HfZrO4 (Cmmm), Cr on Hf's site by r2SCAN with HSE06 band edges (remark: this method missed its lab check on levels) → zero phonon line (electron capture at charge 0) 3.67 eV, relaxation energy (electron capture at charge 0) 0.96 eV, mean phonon energy (electron capture at charge 0) 78 meV, lower bound on the Huang Rhys factor (electron capture at charge 0) 12.3, classical barrier to nonradiative capture (electron capture at charge 0) 1.92 eV, emission width at 300 K (electron capture at charge 0) 0.67 eV